Calculated properties

Within DFT (r2SCAN), Ru2CrMg3 (space group I-4m2) is found to have a volume of 16.8 Å³/atom.
Cu5Fe3 (space group C2/m) was studied in DFT (r2SCAN), where its density equals 8.67 g/cm³, its energy above competing phases equals 21 meV/atom, its cohesive energy equals 4.16 eV/atom and its states at Fermi level equals 0.43 per eV per atom.
Sn3TiO5 (space group C2/m) was studied in r²SCAN+rVV10, where its energy of formation equals -1.98 eV/atom.
Within DFT (r2SCAN), MgCo4Ni8Zn3 (space group Pm-3m) is found to have a density of 8.34 g/cm³, a cohesive energy of 3.91 eV/atom and a states at Fermi level of 0.48 per eV per atom.
Within r²SCAN+rVV10, AlNiAsSe (space group Pmmn) is found to have a net moment of 0.00 μB/atom.
Bi2IrVTe6 (space group Pmn21) was studied in r²SCAN+rVV10, where its volume equals 29.0 Å³/atom.
Within DFT (r2SCAN), Ti7SiN8 (space group Fm-3m) is found to have a net moment of 0.00 μB/atom.
Sc2Zn3LiS6 (space group R3m) was studied in r²SCAN+rVV10, where its calculated band gap equals 0.00 eV.
SnIn2CdAs4 (space group I-4) was studied in r²SCAN+rVV10, where its volume equals 28.1 Å³/atom.
Mn5SiO12 (space group Cmmm) was studied in r²SCAN+U, where its bulk modulus equals 257 GPa.
Within r²SCAN+U, Mo3LaBa3O12 (space group R3c) (remark: the magnetic order is undecided) is found to have a net moment of 0.00 μB/atom.
Within r²SCAN+rVV10, SnBiCl5 (space group P21/c) is found to have a volume of 28.8 Å³/atom.
MoN9 (space group I4/m) was studied in DFT (r2SCAN), where its shear modulus equals 11 GPa and its Young's modulus equals 27 GPa.
Within DFT (r2SCAN), Ni3FeGe3As (space group Pm) is found to have a bulk modulus of 135 GPa.
Na2FeIrO6 (space group R3) was studied in r²SCAN+U, where its bulk modulus equals 79 GPa.
Within r²SCAN+rVV10, TiPtTe3 (space group R3m) (remark: the magnetic order is undecided) is found to have a largest atomic moment of 0.58 μB, a magnetisation of 0.01 T, a size of the spin polarisation at Fermi level of 14 % and a lead of parallel spins over the best other order of -2.5 meV per magnetic atom.